DFT results

At the r2SCAN+rVV10 level, a (100)-oriented surface of Ru2TiGe [Fm-3m] shows a work function of 3.6 eV.
At the r2SCAN+rVV10 level, the (100) surface of Nb2C [Pnma] shows a work function of 3.5 eV.
At the r2SCAN level, the (111) surface of Ir3Sn7 [Im-3m] shows a work function of 4.3 eV.
At the r2SCAN+rVV10 level, a (112)-oriented surface of Er5Tl3 [I4/mcm] shows a work function of 3.1 eV.
According to r2SCAN, the (102) surface of CuAgAu2 [P4/mmm] has a work function of 4.8 eV.
At the r2SCAN level, a (001)-oriented surface of Hf5Te [C2/m] shows a work function of 3.6 eV.
According to r2SCAN+rVV10, a (001)-oriented surface of HfNiBi [Pmma] (spin polarisation off) has a work function of 4.2 eV.
According to r2SCAN, a (102)-oriented surface of Er4Cu5P7 [I-42m] has a work function of 4.2 eV.
According to r2SCAN, a (100)-oriented surface of CePt2Si2 [P4/nmm] has a work function of 4.0 eV.
At the r2SCAN+rVV10 level, the (010) surface of La4Pt3Te [Cmcm] shows a work function of 3.5 eV.
At the r2SCAN level, a (100)-oriented surface of MgCu4Sn [F-43m] shows a work function of 3.8 eV.
At the r2SCAN level, a (102)-oriented surface of CeNi2Si2 [I4/mmm] shows a work function of 4.1 eV.